Computed values

[r²SCAN] orthorhombic B4 Ta3 (Immm): phonon-limited resistivity at 300 K along the best direction in r2SCAN = 7.84 μΩ cm, ratio of the highest to the lowest resistivity by direction in r2SCAN = 1.45, phonon-limited resistivity at 77 K by Ziman's formula in r2SCAN = 1.01 μΩ cm, rise of the phonon-limited resistivity with temperature at 300 K in r2SCAN = 0.442 % per K, Drude lifetime of the electrons at 300 K in r2SCAN = 13.6 fs, plasma energy in r2SCAN = 6.11 eV